crystal; functional; d_min(Au-Au) [Å]
Σ7 (111) twist grain boundary in fcc Au; DFT (r2SCAN); 2.73